{"formula": "LaBrI2", "sg": "P21/m", "case": "(001) facet, 7.5 Å slab", "xc": "GW (G₀W₀@r2SCAN)", "theoretical E_g (direct) [eV]": 5.685}
{"formula": "MoSSe", "sg": "Pmma", "case": "2D slab, 2 layers thick", "xc": "DFT (LDA)", "CBM depth below vacuum [eV]": 4.36}
{"formula": "Y-Co-Zn compound Y2CoZn", "sg": "Fm-3m", "case": "neutral yttrium vacancy (V(Y)), cell size N_atoms = 32", "xc": "DFT-PBEsol", "electronic density of states near the Fermi level (within about 0.4 eV) [states/eV per atom]": 0.782}
{"formula": "Si4CGe3", "sg": "I-42m", "xc": "DFT-HSE06", "theoretical bandgap [eV]": 0.81}
{"formula": "Au-In compound AuIn3", "sg": "Pmmn", "case": "(001) facet, 18.1 Å slab", "xc": "DFT-PBEsol", "remark": "doubtful", "electronic density of states near the Fermi level (within about 0.2 eV) [states/eV per atom]": 0.382}
{"formula": "h-WO3", "sg": "P63/mcm", "case": "chlorine-on-oxygen substitution (Cl(O)) (next to 1 W), substituted fraction x = 1/18", "xc": "DFT-PBEsol", "theoretical largest energy gap near the Fermi level [eV]": 0.913, "theoretical gap between the highest occupied and lowest unoccupied levels [eV]": 0.000, "experimental value": "undoped WO3 (P21/c): band gap = 2.68 eV (bulk)"}
{"formula": "AlBNP", "sg": "P3m1", "case": "(11-20) surface, 4.7 Å film", "xc": "TPSS", "CBM depth below vacuum [eV]": 3.89}
{"formula": "La-Pd-Zn-Ga compound La2PdZn4Ga3", "sg": "P-4m2", "case": "neutral gallium-on-lanthanum antisite (Ga(La)), 30-site supercell, all Δμ = 0 relative to the elemental phases", "xc": "OFR2", "remark": "doubtful: it includes the strain energy of another functional's geometry", "energy of formation [eV]": 3.58}
{"formula": "MgSc2Sn", "sg": "P4/mmm", "case": "neutral Mg-on-Sc antisite, 32-atom cell", "xc": "DFT-r2SCAN", "mean radial shift ⟨Δr⟩ of the defect's first neighbours (negative if inward) [angstrom]": -0.018, "maximum displacement of a host atom from its unrelaxed position [angstrom]": 0.080}
{"formula": "Y-Ti-Pt-Al compound Y2TiPt3Al4", "sg": "P-4m2", "case": "neutral titanium-on-aluminum antisite (Ti(Al)) (site 1 of 3), cell size N_atoms = 30", "xc": "DFT-HSE06", "electronic density of states near the Fermi level (within about 0.4 eV) [states/eV per atom]": 0.564}
{"formula": "Sr-Pd-Zn-Al compound Sr2Pd4Zn3Al", "sg": "P-4m2", "case": "thallium-on-aluminum substitution (Tl(Al)), substituted fraction x = 1/4", "xc": "r2SCAN+SOC", "remark": "doubtful: it includes the strain energy of another functional's geometry", "energy of substitution [eV]": 0.75}
{"formula": "Pb4Sb2O", "sg": "I4mm", "xc": "LAK", "electronic density of states near the Fermi level (within about 0.4 eV) [states/eV per atom]": 0.167}
{"formula": "Sc3Pd7", "sg": "C2/m", "xc": "DFT-PBEsol", "electronic density of states near the Fermi level (within about 0.2 eV) [states/eV per atom]": 0.331}
{"formula": "SnGe5SeTe5", "sg": "Pm", "case": "Cu substituting for Sn, 1 in 4", "xc": "DFT-r2SCAN", "a [angstrom]": 7.902, "b [angstrom]": 4.161, "unit-cell edge length c [angstrom]": 10.27, "mean dopant-site bond length (CN = 6) [angstrom]": 3.045, "relative variation of the volume per atom [%]": -0.983}
{"formula": "barium scandium oxide (BaScO3)", "sg": "Pm-3m", "case": "bismuth-on-scandium substitution (Bi(Sc)), substituted fraction x = 1/8", "xc": "DFT-PBEsol", "electronic density of states near the Fermi level (within about 0.4 eV) [states/eV per atom]": 0.845}
{"formula": "molybdenum iridium oxide (MoIr3O8)", "sg": "R-3", "case": "fluorine-on-oxygen substitution (F(O)) (next to 3 Ir), substituted fraction x = 1/16", "xc": "PBEsol+DMFT", "largest local d moment surviving at long times in the paramagnet [Bohr magnetons]": 0.571, "largest instantaneous d-shell magnetic moment [Bohr magnetons]": 1.737}
{"formula": "LaPd5Ag2", "sg": "I4/mmm", "case": "(100) surface, 4.2 Å film", "xc": "DFT-HSE06", "theoretical bandgap [eV]": 0.00}
{"formula": "Ba7Al4Ge9", "sg": "Fmm2", "case": "neutral Ba vacancy (13-fold site), 40-atom cell, from the pure elements", "xc": "r2SCAN+SOC", "energy of formation [eV]": 2.52}
{"formula": "thorium iridium silicide (ThIrSi3)", "sg": "I4mm", "case": "neutral interstitial hydrogen (H(i)), 25-site supercell, all Δμ = 0 relative to the elemental phases", "xc": "DFT-HSE06", "remark": "doubtful: it includes the strain energy of another functional's geometry", "energy of formation [eV]": 0.96}
{"formula": "Nb-Ni compound NbNi2", "sg": "Fd-3m", "case": "hafnium-on-niobium substitution (Hf(Nb)), substituted fraction x = 1/8", "xc": "DFT-HSE06", "remark": "doubtful", "total spin magnetic moment of the cell [Bohr magnetons]": 12.02}
{"formula": "strontium yttrium chromium oxide (SrYCr2O8)", "sg": "I-4m2", "case": "neutral chromium vacancy (V(Cr)) (site 1 of 2), cell size N_atoms = 36", "xc": "DFT-PBEsol", "remark": "doubtful", "degree of spin polarisation around E_F [%]": -78.71, "total spin magnetic moment of the cell [Bohr magnetons]": 3, "largest local magnetic moment (spin contribution) [Bohr magnetons]": 0.799}
{"formula": "Mo-Ir-Rh compound MoIr2Rh", "sg": "Cmcm", "case": "manganese-on-rhodium substitution (Mn(Rh)), substituted fraction x = 1/8", "xc": "TM", "electronic density of states near the Fermi level (within about 0.4 eV) [states/eV per atom]": 0.654}
{"formula": "ScPdP", "sg": "Pnma", "xc": "DFT-r2SCAN", "average volume per atom [Å³ per atom]": 15.8}
{"formula": "Ca-Pd-Ag compound CaPdAg", "sg": "Imma", "xc": "WC", "theoretical bandgap [eV]": 0.00}